Simulation summary

1. ZnCaSrAs2 (No. 36): r2SCAN+rVV10 average phonon frequency of the Sr atoms 109 cm^-1, average phonon frequency of the Ca atoms 193 cm^-1, average phonon frequency of the Zn atoms 132 cm^-1, average phonon frequency of the As atoms 148 cm^-1
2. zirconium tetrafluoride (No. 14), holes in the valence band: HSE06 + spin-orbit coupling (remark: The holes are so heavy that they may hop rather than move in bands, which the calculation assumes) highest power factor normalised by the relaxation time at 300 K 12 ×10¹⁰ W/(m K² s), highest power factor normalised by the relaxation time at 600 K 11 ×10¹⁰ W/(m K² s), highest power factor normalised by the relaxation time at 900 K 11 ×10¹⁰ W/(m K² s)
3. IrCuSiS4 (No. 74), calculated at 600 K: r2SCAN median mean free path of heat carriers 91 nm, median group speed of heat-conducting phonon modes 3.2 km s⁻¹, median relaxation time τ of the heat carriers 24 ps
4. monoclinic erbium oxyhydroxide: r2SCAN (remark: without LO-TO splitting) ω_max(Γ) 3810 cm^-1